DFT results

compound; space group; theory; remark; excess enthalpy over a mechanical mixture of P4/mmm CaGa2Sn and P4/mmm CaGa2Ge [meV/atom]
Ca4Ga8SnGe3; I4/mmm; PET-MAD-S 1.6 (machine-learned potential); doubtful: the cell and its end members may not have kept one structure; 0.859